DFT results

4H-SiC (P63mc) with a substitutional Ge concentration of 3.0×10²¹/cm³ (6.25% of Si lattice sites), periodic array of neutral dopants, site beside 4 C (hexagonal), at the undoped r2SCAN lattice, site symmetry 3m, no spin-orbit coupling by r²SCAN (remark: not checked against measurements; another form is close in energy, and other methods may prefer it) → dopant scattering strength for electrons 0.00 eV from the band edge at scattering vector 1.18 Å⁻¹, as rms matrix element times cell volume 10 eV Å³
titanium mononitride, V_Ti-mediated W_Ti diffusion, path: the lowest for long-range travel by r²SCAN (remark: a rival form or path lies close; not checked against measurements) → ΔP_min, lowest principal value of the transition-state elastic dipole tensor less the orientational average of the ground-state one (P > 0 for expansion) 2.6 eV, second-largest eigenvalue of the migration dipole tensor P_sad − ⟨Pgs⟩, ground state averaged over its orientations, positive sign for dilation 9.0 eV, largest principal value of the saddle-point elastic dipole tensor relative to the orientationally averaged ground-state dipole tensor (positive for lattice expansion) 30.8 eV
amorphous InGaZnO4 (cooled at 3 K/ps), O atom (bonded to 1 In, 1 Ga and 1 Zn; to 1 In, 2 Ga and 1 Zn without the defect; 3.69 Å from the defect) at interstitial H (charge -1; as H on metal; nearest metals Zn at 1.6 Å, In at 1.8 Å, In at 3.4 Å, In at 3.4 Å and Zn at 3.4 Å) by LAK on r2SCAN geometries (remark: such values missed their lab check; a learned potential made the glass; usually not the lowest form at this charge; includes a lasting rearrangement of the glass) → oxygen-17 quadrupolar coupling C_Q -2.77 MHz
elementary step SiHCl2* + * → SiHCl* + Cl* on Rh(111) by RPBE//rev-vdW-DF2 → transition-state energy relative to the adsorbed reactant 0.07 eV
gaseous Rh(acac)(cod), name: (acetylacetonato)(1,5-cyclooctadiene)rhodium by B2GP-PLYP-D3(BJ)//ωB97X-D3(BJ) (remark: not checked against measurements; the ion is at best metastable) → adiabatic electron affinity (AEA) -0.04 eV, vertical electron detachment energy of the anion 0.77 eV
body-centred cubic W(110) / S / body-centred cubic W(110) stack with S at 3.5 × 10¹⁴ cm⁻², listed from the bottom up, close-packed rows parallel by r²SCAN (remark: an idealized interface) → Bader charge transfer per unit area, S (positive when the S donates electrons) -3.8 e/nm²
amorphous indium gallium oxide with an atomic In:Ga ratio of 2:1, O atom (bonded to 2 In and 1 Ga at 1.83 to 2.18 Å), defect-free, quenched sample 1 by HSE06 on r2SCAN geometries (remark: such values missed their lab check; a learned potential made the glass) → oxygen-17 quadrupolar coupling C_Q 6.04 MHz
(101)-oriented α-cristobalite SiO2 with a single-silanol surface concentration of 4.9 × 10¹⁴ cm⁻², Cl atom (in Cl3HMoS; bonded to Mo; one of 3 alike) of the adsorbed product of the step O-MoCl4* + H2S → O-MoCl3(SH)* + HCl (earlier: MoCl5 binds at O-H and loses Cl as HCl), coverage 0.61 per nm² by HSE06 ΔSCF on r2SCAN+rVV10 geometries (remark: its lab check passed, but had no case like this; the product may have lower forms) → Cl 2p3/2 core ionization energy (relative to the vacuum level of the surface with no adsorbate, calibrated using one experimental peak) 204.91 eV
In2O3 in the amorphous state, O atom (bonded to 3 In; 2.93 Å from the defect) at interstitial H (charge +1; as a hydroxyl; nearest metals In at 2.6 Å, In at 2.6 Å, In at 2.9 Å, In at 3.0 Å and In at 3.2 Å) by LAK on r2SCAN geometries (remark: such values missed their lab check; a learned potential made the glass) → oxygen-17 quadrupolar coupling C_Q 4.44 MHz
pair of neutral Ge and Ir atoms in vacuum, lowest electronic state found, relative to the separate atoms by scalar-relativistic ωB97M-V (remark: not checked against measurements) → potential energy of interaction with the atoms 0.8 Å apart 494.8 eV, potential energy of interaction with the atoms 0.9 Å apart 301.5 eV
vapor-phase elimination of atomic Cl from SFCl to give SF by PBE0-D3(BJ)//ωB97X-D3(BJ) (remark: not checked against measurements) → 0 K bond dissociation energy 2.84 eV
clean Pt(111) surface after uptake of 3.7 Cl atoms/nm², 0.80 nm² cell by rev-vdW-DF2//r2SCAN+rVV10 (remark: r2SCAN+rVV10 missed its lab check on level shifts; r2SCAN+rVV10's magnetism here may be an artefact) → work function 5.67 eV, change in work function from the unmodified surface -0.26 eV
the reaction cyclo[CH2CH2CH2CHCH]* → cyclo[CH2CH2CHCHCH]* + H* on Al/Sc-terminated Al3Sc(111) by optB88-vdW//rev-vdW-DF2 (remark: the same calculation in rev-vdW-DF2 missed its lab check) → transition-state energy relative to the adsorbed reactant 0.66 eV, Ea,app (from the gas-phase reactant) -0.20 eV
3-atom molybdenum cluster on the (111) surface of silicon, each top Si atom capped by one H, lowest form found, including any reaction with the surface by PBEsol (remark: the same calculation in r2SCAN+rVV10 missed its lab check; it reacts with the surface, and a lower structure may well be missing) → average adatom–adatom binding energy per atom of the cluster, isolated-adatom reference (positive = attractive) 0.45 eV, formation energy per atom relative to the bulk metal 2.28 eV, average binding energy per atom of the supported cluster, free-atom reference (positive = bound) 4.84 eV
SnCl4 on hydroxylated monoclinic HfO2(-111) with 2.3 terminal and 2.3 bridging OH per nm², coverage 0.76 per nm², intact by HSE06-D3//r2SCAN+rVV10 (remark: not checked against measurements; a bond of the surface opens) → E_slab+ads − E_slab − E_ads,free -2.28 eV
reaction of aqueous OH⁻ with SiH2(SiH3)-F (a cluster model of Si after halogen etching) that breaks the Si-F bond, 3 further explicit waters, etchant at 1 mol/L, associative path by ωB97M-V/C-PCM//B3LYP-D4 (remark: this method missed its lab check) → reactant-complex free energy at 25 °C, referenced to the free reactants 40.7 kJ mol⁻¹, Gibbs energy of the addition intermediate at 25 °C measured from the isolated reactants -25.4 kJ mol⁻¹, ΔG(isolated reactants → transition state 2) for cleavage of the Si–F bond at 25 °C -13.6 kJ mol⁻¹, free energy of the product complex with respect to the isolated reactants at 25 °C -30.6 kJ mol⁻¹